Within r2SCAN, HfIn₆Mg₅ [Immm, No. 71] is found to have a real part ε1 of the complex permittivity for 633 nm light of -15 and a dielectric loss factor ε″ at 633 nm wavelength of 28.
Cr₂KO₈Sn [P1, No. 1] was studied in r²SCAN+U, where its number of electrons in occupied 3p states per K atom equals 6.0, its normalized first moment of the occupied K 3p projected density of states about the VBM equals -12.93 eV, its number of electrons in occupied 3d states per Cr atom equals 3.9, its normalized first moment of the occupied Cr 3d projected density of states about the VBM equals -5.34 eV, its number of electrons in occupied 5s states per Sn atom equals 0.6 and its normalized first moment of the occupied Sn 5s projected density of states about the VBM equals -8.47 eV.
MoPt2-type Pt₂W was studied in r2SCAN, where its ε2 at 3 eV excluding the intraband (Drude) term equals 31 and its ε2 at 5 eV excluding the intraband (Drude) term equals 11.
AlDy₂Ni₂ [Immm, No. 71] was studied in r2SCAN, where its real part ε1 of the complex permittivity for 633 nm light equals -1.5 and its dielectric loss factor ε″ at 633 nm wavelength equals 19.
Within r²SCAN+U, Br₉Cs₃NaPu₂ [P3̄m1, No. 164] is found to have a formation energy per atom of -2.02 eV per atom.
Within r2SCAN, Bi₄Hf₃Pd₄ [I4̄2m, No. 121] is found to have a B0 of 103 GPa.
RaCmCl₅ [C2/c, No. 15] was studied in r²SCAN+rVV10 shifted to the HSE06 gap, where its absorption threshold for vertical transitions at α = 1 μm⁻¹ equals 5.60 eV, its calculated energy difference ΔE (absorption onset minus band gap) equals 0.19 eV, its absorption threshold for vertical transitions at α = 10 μm⁻¹ equals 5.99 eV, its direct-transition absorption coefficient α(589 nm) equals 0.00 per μm and its limiting efficiency of a 0.5-micrometre-thick solar cell based on the direct absorption spectrum equals 0.0 %.
Within r2SCAN, CoGe₂RhY [I4̄m2, No. 119] is found to have a number of electrons in occupied 4s states per Ge atom of 1.3, an occupied Ge 4s band center relative to the Fermi level of -9.50 eV, a number of electrons in occupied 4p states per Ge atom of 3.0 and an occupied Ge 4p band center relative to the Fermi level of -3.67 eV.
Within r²SCAN+U, Cl₂Cr₄O₇Si₂ [Pc, No. 7] is found to have a number of electrons in occupied 3d states per Cr atom of 4.4, a normalized first moment of the occupied Cr 3d projected density of states about the VBM of -1.76 eV, a number of electrons in occupied 3p states per Si atom of 0.9, a normalized first moment of the occupied Si 3p projected density of states about the VBM of -6.96 eV, a number of electrons in occupied 2p states per O atom of 5.1 and a normalized first moment of the occupied O 2p projected density of states about the VBM of -5.48 eV.
Within r2SCAN, Ba₂Ga₃GeZn₄ [P4̄m2, No. 115] is found to have an ε2 at 0.5 eV excluding the intraband (Drude) term of 69, an ε2 at 0.75 eV excluding the intraband (Drude) term of 35, an ε2 at 1 eV excluding the intraband (Drude) term of 24, an ε2 at 1.25 eV excluding the intraband (Drude) term of 19, an ε2 at 1.5 eV excluding the intraband (Drude) term of 18 and an ε2 at 2 eV excluding the intraband (Drude) term of 17.
V3W2Mo3 [Immm] was studied in r2SCAN, where its density of states at the Fermi level equals 0.51 per eV per atom.
Ta2FeRu [Fm-3m] was studied in r2SCAN, where its formation energy per atom equals -0.23 eV per atom.
Na₃NiO₃ [P1̄, No. 2] was studied in r²SCAN+U, where its closest Ni–O contact distance equals 1.81 angstrom and its closest Na–O contact distance equals 2.24 angstrom.
Within r2SCAN, SrPt [Cmcm] is found to have a formation energy per atom of -0.87 eV per atom.
K2InPu3O12 [C2] was studied in r2SCAN, where its formation energy per atom equals -2.35 eV per atom.
Within r2SCAN, ThSi2 [I41/amd] is found to have an ε2 at 3 eV excluding the intraband (Drude) term of 14 and an ε2 at 5 eV excluding the intraband (Drude) term of 11.
Within r2SCAN, Al₂NNiZr₃ [Fd3̄m, No. 227] is found to have a mean Bader basin volume V_Bader of Zr of 15.0 Å^3, a mean Bader basin volume V_Bader of Ni of 22.9 Å^3, a mean Bader basin volume V_Bader of Al of 14.3 Å^3 and a mean Bader basin volume V_Bader of N of 12.0 Å^3.
BaCdPSbYb [Cmc2₁, No. 36] was studied in r²SCAN+rVV10, where its Drude plasma frequency equals 0.60 eV, its Fermi-surface rms average of vF equals 1.80 ×10⁵ m/s, its resistivity–mean free path product (ρλ) equals 365 ×10⁻¹⁶ Ω m², its lowest free-carrier plasma energy equals 0.33 eV, its maximum plasma energy ħω_p equals 0.90 eV and its ρλ product along the best axis equals 189 ×10⁻¹⁶ Ω m².
Within r2SCAN, La₆O₁₂Ta [R3̄, No. 148] is found to have a volume dependence of the magnetic moment, ∂ln m/∂ln V of 0.31 and a K of 135 GPa.
Ga₃La₃Zn [C2/m, No. 12] was studied in r2SCAN, where its ρλ figure of merit along the worst transport axis equals 44.6 ×10⁻¹⁶ Ω m² and its spin polarization P of the electric current equals 6 %.
FeNbNiRu [Pmmm, No. 47] was studied in r2SCAN, where its magnetic moment on the niobium atom equals -0.33 μB, its magnetic moment on the iron atom equals 2.72 μB, its magnetic moment on the nickel atom equals 0.19 μB and its magnetic moment on the ruthenium atom equals 0.31 μB.
PSe₂SnY₄ [P2/m, No. 10] was studied in r²SCAN+rVV10, where its formation energy per atom equals -1.74 eV per atom.
Mg₂Ni₂Y [I4/mmm, No. 139] was studied in r2SCAN, where its shortest Ni–Ni bond length equals 2.24 angstrom, its closest Mg–Ni contact distance equals 2.64 angstrom and its closest Y–Ni contact distance equals 3.04 angstrom.
HfNb₂Sb [Cmcm, No. 63] was studied in r2SCAN, where its reflectance at a wavelength of 450 nm equals 52 %, its reflectance at a wavelength of 550 nm equals 51 %, its reflectance at a wavelength of 633 nm equals 54 % and its reflectance at a wavelength of 650 nm equals 54 %.